Computed values

As3 Cd2 Sb1 Sn2 (100) surface [C2, monoclinic], a half layer of As termination above CdSn by r²SCAN+rVV10 -> directionally averaged tensile surface stress 0.9 N/m
Gd3 O1 Sc1 (110) surface [Pm-3m, cubic], a half layer of Gd termination above GdScO by r²SCAN -> directionally averaged tensile surface stress 0.4 N/m
C5 Ta1 Ti4 (100) surface [I4/m, tetragonal], TiC termination above TiC and TaC by r²SCAN -> directionally averaged tensile surface stress 1.5 N/m
Cu2HgSnTe4 [I-42m], (001) surface, ending in half a plane of Cu over 2 Te by r²SCAN+rVV10 -> directionally averaged tensile surface stress 0.1 N/m
Au1 In5 Te8 (100) surface [C2, monoclinic], 2 Te (out of InTe2) termination above In (out of InTe2) and Te by r²SCAN+rVV10 -> directionally averaged tensile surface stress 0.2 N/m
TlCu2S2 [I4/mmm], (101) surface, ending in S over Cu by r²SCAN -> directionally averaged tensile surface stress 0.0 N/m
Mg3Ag4 [I4/mmm], (101) surface, ending in half a plane of Mg over Mg and Ag by r²SCAN -> directionally averaged tensile surface stress 1.4 N/m
Cu3PSe4 [Pmn21], (110) surface, ending in CuSe over CuSe and Cu by r²SCAN -> directionally averaged tensile surface stress -0.4 N/m
Ag6 O8 S1 Si1 (112) surface [I4_1/amd, tetragonal], Ag termination above AgO by r²SCAN -> directionally averaged tensile surface stress -0.6 N/m
Sr3Ga2As4 [C2/c], (110) surface, ending in half a plane of Sr over As by r²SCAN+rVV10 -> directionally averaged tensile surface stress 0.4 N/m
Ge1 Mn2 (10-10) surface [P-62m, hexagonal], Mn termination above Ge, Mn and Ge1 Mn2 by r²SCAN -> directionally averaged tensile surface stress 0.0 N/m
hexagonal niobium disilicide (10-11) surface, a half layer of Si termination above Si by r²SCAN -> directionally averaged tensile surface stress 1.9 N/m
Cd1 Se4 Zn3 (114) surface [P-4m2, tetragonal], Cd1 Se4 Zn3 termination above Cd1 Se4 Zn3 by r²SCAN+rVV10 -> directionally averaged tensile surface stress 0.4 N/m
W17O47 [P2/m], (100) surface, ending in O over W, O, O and WO2 by r²SCAN -> directionally averaged tensile surface stress 1.8 N/m
lithium peroxide (Li2O2) [C2/m, monoclinic], (20-1) facet, Li termination above O by r²SCAN -> directionally averaged tensile surface stress 0.7 N/m
Cr3 N2 (0001) surface [R-3c, rhombohedral], N termination above 3 Cr by r²SCAN -> directionally averaged tensile surface stress -1.0 N/m
Gd5Au2Sb [I4/mcm], (001) surface, ending in half a plane of Sb over 2 Gd by r²SCAN -> directionally averaged tensile surface stress 0.1 N/m
In1 Ni1 Th1 (10-10) surface [P-62m, hexagonal], a half layer of In1 Ni1 Th1 termination above In by r²SCAN -> directionally averaged tensile surface stress 1.6 N/m
Fe3Co [Immm], (101) surface, ending in half a plane of Fe over Fe and Co by r²SCAN -> directionally averaged tensile surface stress 2.5 N/m
Cu1 Ga2 Zr1 (001) surface [P4/mmm, tetragonal], a half layer of Ga termination above ZrCu by r²SCAN -> directionally averaged tensile surface stress 0.8 N/m
Au1 Pd2 Sc4 Zn1 (01-18) surface [R-3m, rhombohedral], Pd termination above Sc4AuZn by r²SCAN -> directionally averaged tensile surface stress 1.6 N/m
In1 Pt2 Sc1 (100) surface [Fm-3m, cubic], a half layer of Pt termination above ScIn by r²SCAN -> directionally averaged tensile surface stress 1.5 N/m
body-centered cubic lanthanum (100) surface, La termination above La by r²SCAN -> directionally averaged tensile surface stress 2.4 N/m
Ca2 Cu1 Pd1 (10-1) surface [P2_1/m, monoclinic], Cu termination above Ca by r²SCAN -> directionally averaged tensile surface stress 0.0 N/m